First-principles data

[r²SCAN+rVV10 on rev-vdW-DF2 geometries] bare Ru(0001), ordered monolayer of the phosphonic acid C12H27O3P (R-PO(OH)2 → RPO3H* + ½ H2, R = dodecyl), 3.17 molecules per nm², 1 per cell (remark: not checked against measurements): energy of reaction per attached molecule starting from the unfunctionalised substrate and the gas (negative if downhill) = -3.16 eV, WF of the uncoated surface = 5.17 eV
[ωB97M-V/SMD//B3LYP-D4] second transition state in the aqueous cleavage of the Si-O bond of Si(CH3)2(OH)-OSiH3 (a cluster model of a low-k organosilicate) by HF with H3PO4, 3 further explicit waters, etchant at 1 mol/L, its parts already together, associative path; at this point: Si-O breaks and 2 H transfers: Si(central)–O(leaving) Wiberg index = 0.39, charge of the central Si in Knizia's intrinsic atomic orbital scheme = 1.72 e, net atomic charge of the leaving O from IAO population analysis = -0.93 e
[r²SCAN ΔSCF] amorphous phase of In-Ga-Zn-O with 2:1:3 cation stoichiometry, hydroxyl's O at interstitial H (charge +1) (remark: a learned potential made the glass; without the cell's charged background, about 0.2 eV higher per unit of positive charge; some sites include a lasting rearrangement of the glass): mean O 1s binding-energy shift of the 5 sites coordinated by 1 In and 2 Zn, referenced to the mean for O in the defect-free film = 1.26 eV, average O 1s binding energy shift of the 5 O atoms coordinated by 3 Zn, with respect to the O average in the defect-free film = 1.61 eV
[DD-PBE0 on HSE06 geometries] baddeleyite (zirconium oxide), oxygen-site carbon adjacent to zirconium-site silicon, charge -1, spin 1/2, on the O site with 4 Zr at a mean 2.21 Å, about C1 symmetry, nucleus: Zr with 6 O at 2.03 to 2.35 Å and 1 C at 2.35 Å, 2.35 Å from the atom with the most spin (remark: this charge is never the stable one; the isotropic part is numerically unsure by about 3 MHz; the isotropic part lacks core polarization): a_iso(⁹¹Zr) = -10.4 MHz
[G₀W₀@r²SCAN + r²SCAN+rVV10 relaxation energies] MgZnSe2 in P-4m2, zinc-site gold, ordered alloy (remark: spin-orbit coupling matters here, and is left out; less sure for a partly filled d or f shell; the host's gap may be too narrow; not converged with the cell's size; not checked against measurements): acceptor level (-/0) above E_v = 1.36 eV
[RPBE] Zn at the Mo(110)/TaN(0001) coincidence interface with Ta-terminated WC-type TaN, areal solute density 1/1.05 nm⁻², commensurate 15:14 surface cells, θ = 0.4°, ε(TaN) = 1.4%, -0.7% (remark: not checked against measurements; an idealized interface, with no sites tried inside the TaN): min E_seg vs. substitutional solute in bulk Mo (E_seg < 0: segregation favored) = -0.25 eV
[BEEF-vdW on rev-vdW-DF2 geometries] pristine Ni(111), ordered monolayer of the thiol C18H38S (R-SH → RS* + ½ H2, R = octadecyl), 2-molecule cell, 5.5 molecules/nm² (remark: this kind of calculation missed its lab check; such changes were mostly too negative): work function shift ΔΦ on coating = -1.65 eV
[rev-vdW-DF2] bare Ta(110), ordered monolayer of the carboxylic acid C12H22O2 (R-COOH → RCOO* + ½ H2, R = undec-10-enyl), 5.21 molecules per nm², 2 per cell (remark: a carboxylate has bent over, and binds through its carbon too): number of gauche defects in the tails = 0 per cell, average number of molecule–surface bonds = 7.5 per molecule, average distance from the adsorbate's O to the surface Ta atoms it is bonded to = 2.18 Å, average distance from the adsorbate's C to the surface Ta atoms it is bonded to = 2.54 Å
[GGA-PBEsol] argutite (germanium oxide), diffusion of the S_O-Vac_O complex, path: the lowest for long-range travel, charge 0 (remark: a rival form or path lies close; not checked against measurements): lowest eigenvalue of the saddle-point elastic dipole tensor relative to the orientation-averaged ground state (positive for lattice expansion) = 13.3 eV, middle principal value of the elastic dipole difference between the transition state and the orientational average of the ground state, positive for expansion = 28.5 eV, ΔP_max, largest principal elastic dipole of the transition state after subtracting the orientation-averaged ground-state dipole (positive for dilatation of the crystal) = 30.5 eV
[rev-vdW-DF2] C2H5 adsorbate on Rh(111) precovered with acetylacetonate (acac) at an areal density of 1.9 nm⁻², 1.57 nm² cell, acac: acetylacetonate (remark: this method missed its lab check on clean surfaces; the clean surface's cell may differ in width): change in adsorption energy relative to the clean surface (positive = weaker binding) = -0.05 eV
[PBE0-D3(BJ)//ωB97X-D3(BJ)] dissociative attachment process e + Nb(CF3)Cl4 → Cl + Nb(CF3)Cl3⁻ in the gas phase (remark: not checked against measurements): 0 K thermochemical limit for the reaction = 0.21 eV
[ωB97M-V/SMD//B3LYP-D4] Ge–Ge bond scission by NH2O⁻ in water for the germanium model cluster GeH2(OH)–GeH3, 1 M etchant, 3 more waters treated explicitly, associative channel (remark: this method missed its lab check; no saddle was found, so a constrained structure stands in for it): electronic energy of the Ge–O bond-forming first transition state with respect to the separated reactants = -26.6 kJ mol⁻¹